Simulation summary

Te$_{3}$Br (#2) by r2SCAN+rVV10 -> shortest Te–Te distance 2.82 Å, nearest-neighbour Te–Br distance 3.00 Å
ScZrMn$_{4}$ (#216) by r²SCAN -> maximum spin moment within an atomic sphere 3.21 μB, avg. spin splitting (VBM − 1 eV to VBM) 0.176 eV, mean spin-splitting energy over the first 1 eV of the unoccupied bands 0.12 eV, largest transport spin polarization 30 %, stabilization energy of the best altermagnetic state over the best competing magnetic state 6.7 meV per magnetic atom